Crystal  Symmetry  System  Functional  Result
Au2MgSnZn  P3m1, No. 156  -  r²SCAN+SOC  formation energy from the elements -0.30 eV per atom
CuGaNi2  I-4m2, No. 119  on the lattice of Ni2CuAl  BEEF-vdW  orientationally averaged ρλ figure of merit 8.627 10⁻¹⁶ Ω m²; resistivity–mean free path product in the basal plane 10.45 10⁻¹⁶ Ω m²; ρ_0 × λ (∥ c) 6.394 10⁻¹⁶ Ω m²
LaLuY2O6  Pm  -  r²SCAN  ρ_calc 6.946 g/cm3; average nearest-neighbour interatomic distance 2.260 Å; cell length a 5.869 Å; unit cell dimension b 3.669 Å; c lattice constant 6.525 Å; β angle of the conventional unit cell 90.99 degrees
Hf2N  Pnnm, No. 58  -  r²SCAN  atomic volume 15.3 A^3/atom